{"formula": "Mn₄RhCo₃", "sg": "No. 139", "case": "neutral Co monovacancy (V_Co) (site 1 of 2), 32 atoms per supercell", "xc": "DFT (r2SCAN)", "mean outward relaxation of the nearest neighbours around the defect [angstrom]": 0.014, "greatest distance moved by any host atom [angstrom]": 0.035}
{"formula": "Nb₆CrGa₂", "sg": "No. 157", "case": "Cd incorporated on the Ga sublattice (Cd_Ga), on 1 of 6 sublattice sites", "xc": "HISS", "mean density of states in a window of roughly ±0.4 eV centred on EF [states/eV per atom]": 0.679}